Simulation summary

According to transition-state theory on RPBE//r²SCAN+rVV10, the etch step (*O)2(*SiF)SiF + HF(g) → (*O)(*SiF)SiF2 + *OH (HF breaking the Si-O back bond; O inserted in two of its back bonds) on Si(100)-(2×1), with one F on each dimer atom (1.18 nm² cell) (remark: r2SCAN+rVV10 missed its lab check on barriers) has a log₁₀ of the barrier-crossing rate (s⁻¹ per free site) from the gas phase at 25 °C and 1 Torr of -12.7, a log₁₀ of the barrier-crossing rate (s⁻¹ per free site) from the gas phase at 250 °C and 1 Torr of -6.2 and a log₁₀ of the barrier-crossing rate (s⁻¹ per free site) from the gas phase at 600 °C and 1 Torr of -2.7.

At the transition-state theory on r²SCAN+rVV10 level, the ligand transfer O* + NbCl5 → O-NbCl4* + Cl*, which hands Cl to a top Si atom (originally bonded to 4 O) on amorphous SiO2 with 1.4 free OH per nm² (1.45 nm² cell) (remark: not checked against measurements; a higher saddle may lie on the way; a lower path may exist; one patch of a glass that a learned potential made; the site is in a strained three-membered ring; the surface is metastable, as it has a lower form) shows a log10 r (r in s⁻¹ per free site) from the gas phase at 1 Torr, 150 °C of 0.3, a log10 r (r in s⁻¹ per free site) from the gas phase at 1 Torr, 250 °C of 0.3, a log10 r (r in s⁻¹ per free site) from the gas phase at 1 Torr, 350 °C of 0.3, a log10(k/s⁻¹) from the adsorbed state at 150 °C of 2.0, a log10(k/s⁻¹) from the adsorbed state at 250 °C of 4.0 and a log10(k/s⁻¹) from the adsorbed state at 350 °C of 5.3.

At the transition-state theory on r²SCAN+rVV10 level, the reaction SiHCl3(g) → SiHCl2* + Cl* (dissociative adsorption; the two halves go to the two atoms of one dimer) at whichever two nearby dimer atoms give the lowest path (bare Ge and bare Ge) on 2×1 reconstruction of the clean Ge(001) surface (2.56 nm² simulation cell) (remark: this method missed its lab check on barriers) shows a log10 r (r in s⁻¹ per free site), from the gas phase at 1 Torr and 300 °C of 0.7, a log10 r (r in s⁻¹ per free site), from the gas phase at 1 Torr and 400 °C of 0.7, a log10 r (r in s⁻¹ per free site), from the gas phase at 1 Torr and 500 °C of 0.8, a log10(k/s⁻¹) from the adsorbed state at 300 °C of 8.4, a log10(k/s⁻¹) from the adsorbed state at 400 °C of 8.8 and a log10(k/s⁻¹) from the adsorbed state at 500 °C of 9.2.

At the transition-state theory on HSE06-D3(BJ)//r²SCAN+rVV10 with a CCSD(T) cluster correction level, the etch step (*Si)2Si(OH)2 + H2O(g) → (*Si)Si(OH)3 + *SiH (H2O breaking the Si-Si back bond; once the site has reacted with 1 H2O) on (100)-oriented Si0.5Ge0.5 with a 2×1 surface whose dimer atoms each carry one H (reacting Si initially bonded to two O (1.64, 1.65 Å) and two Si (2.36, 2.36 Å), breaking the 2.36 Å bond, cell area 1.22 nm²) (remark: r2SCAN+rVV10 missed its lab check on barriers; one random arrangement of the alloy) shows a log₁₀ of the barrier-crossing rate (s⁻¹ per free site) from the gas phase at 25 °C and 1 Torr of -15.3, a log₁₀ of the barrier-crossing rate (s⁻¹ per free site) from the gas phase at 250 °C and 1 Torr of -8.1, a log₁₀ of the barrier-crossing rate (s⁻¹ per free site) from the gas phase at 600 °C and 1 Torr of -4.2, a log10(k/s⁻¹) for barrier crossing from the adsorbed state at 25 °C of -12.1, a log10(k/s⁻¹) for barrier crossing from the adsorbed state at 250 °C of -1.9 and a log10(k/s⁻¹) for barrier crossing from the adsorbed state at 600 °C of 3.4.